Calculations on interstitial N in wurtzite AlN (P63mc) (charge +3, atom: Al with 3 N at 1.81 Å, 2.4 Å from the defect) with r2SCAN ΔSCF (remark: such values missed their lab check, which had only other elements) yield a core-level Al 2p binding-energy shift (relative to the perfect crystal) of 2.19 eV, an initial-state part of the Al 2p shift (relative to the perfect crystal) of 2.19 eV and a final-state (screening) part of the Al 2p shift (relative to the perfect crystal) of 0.00 eV.